1. C3HfN3Ti5 in P4mm: r²SCAN+SOC electronic density of states near the Fermi level (within about 0.4 eV) 0.315 states/eV per atom
2. Au3CuSn4 in P-3m1: SG4 electronic density of states near the Fermi level (within about 0.4 eV) 0.361 states/eV per atom